Calculated properties

tetragonal TiNb2Mo2Co (I4/mmm)
functional: r2SCAN meta-GGA
volume: 15.5 Å³ per atom

(001) monoclinic KNaZnO2 surface (C2/c), 8.9 Å slab
functional: TASK
remark: doubtful: the result may have an error that comes from the set-up or the analysis
computed band gap: 3.17 eV